When the (100) surface of Ni2Si in P4/nmm (11.9 Å film) is calculated with MACE-MPA-0 (machine-learned potential), the surface energy γ is 1.84 J/m2.
When the (10-10) surface of hexagonal Ga3RuSr2 in P63/mmc (9.9 Å thick) is calculated with PBEsol, the surface energy γ is 0.76 J/m2.
We ran PBEsol on the (1 0 0) surface of tetragonal Au5MgSr in I-4m2 (10.7 Å thick) and found that its surface energy γ is 1.07 J/m2.
We ran r2SCAN+SOC on the (10-10) surface of TaAs in P63/mmc (14.4 Å film) (remark: doubtful: it includes the strain energy of another functional's geometry) and found that its surface energy γ is 1.59 J/m2.
When the (11-20) surface of trigonal Mg2SrP2 in P-3m1 (6.4 Å thick) is calculated with r²SCAN, the surface energy γ is 1.00 J/m2.
We ran r²SCAN on the (10-10) surface of hexagonal Ga2MnMg6 in P-62m (20.8 Å thick) (remark: not the ground state) and found that its surface energy γ is 0.76 J/m2.
When the (0 1 0) surface of monoclinic Bi3SeS3 in P21/m (3.8 Å thick) is calculated with PBEsol, the surface energy γ is 0.25 J/m2.
We ran PBEsol on the (1 1 0) surface of sphalerite-type cadmium(II) selenide (10.8 Å thick) and found that its surface energy γ is 0.35 J/m2.
We ran PET-MAD-S 1.6 (machine-learned potential) on the (11-20) surface of hexagonal In2Ca in P63/mmc (9.7 Å thick) and found that its surface energy γ is 0.83 J/m2.
When the (0 1 0) surface of monoclinic CoPTe in P21/c (11.5 Å thick) is calculated with MACE-MPA-0 (machine-learned potential), the surface energy γ is 0.60 J/m2.
When the (0 1 0) surface of monoclinic Ta5Ti in P21/m (9.2 Å thick) is calculated with HSE06 (remark: doubtful: it includes the strain energy of another functional's geometry), the surface energy γ is 2.47 J/m2.
We ran PBEsol on the (1 1 0) surface of orthorhombic AgPtLa2Mg4 in Amm2 (3.9 Å thick) and found that its surface energy γ is 0.93 J/m2.
When the (100) surface of HfTiNb2Ge2 in I4mm (5.7 Å film) is calculated with r²SCAN, the surface energy γ is 2.30 J/m2.
When the (001) surface of Au8Sn in I4/mmm (4.1 Å film) is calculated with r²SCAN, the surface energy γ is 0.94 J/m2.
We ran HSE06 on the (010) surface of Cd2HgS2Se in Imm2 (6.3 Å film) and found that its surface energy γ is 0.33 J/m2.
When the (010) surface of Hf5Zn in Cmmm (12.9 Å film) is calculated with r²SCAN, the surface energy γ is 2.11 J/m2.
When the (010) surface of Cs2SrSn2Se4 in C2/m (4.2 Å film) is calculated with PBEsol (remark: doubtful: the cells may differ in a second way, such as a distortion that only some of them made, so their differences needn't come from the stated change), the surface energy γ is 0.27 J/m2.
We ran PBEsol on the (0 0 1) surface of orthorhombic rubidium pentafluoroantimonate(III) in Cmcm (10.2 Å thick) and found that its surface energy γ is 0.24 J/m2.
We ran EAM (force field) on the (10-10) surface of Au5Al in P-62m (8.6 Å film) and found that its surface energy γ is 1.16 J/m2.
When the (1 1 1) surface of cubic Ga2Ti6O in Fm-3m (4.6 Å thick) is calculated with r²SCAN, the surface energy γ is 2.28 J/m2.
When the (1 1 0) surface of tetragonal SnPb3Se4 in P4/mmm (6.1 Å thick) is calculated with LDA (remark: doubtful: it includes the strain energy of another functional's geometry), the surface energy γ is 0.27 J/m2.
When the (11-20) surface of rhombohedral NbHf3N4 in R-3m (4.7 Å thick) is calculated with HSE06 (remark: doubtful: it includes the strain energy of another functional's geometry), the surface energy γ is 2.83 J/m2.
When the (0 1 0) surface of monoclinic BiPd4Pt in C2/m (8.5 Å thick) is calculated with HSE06 (remark: doubtful: it includes the strain energy of another functional's geometry), the surface energy γ is 1.34 J/m2.
When the (1 0 0) surface of tetragonal Cu2MgSiS4 in I-42m (13.4 Å thick) is calculated with HSE06, the surface energy γ is 0.97 J/m2.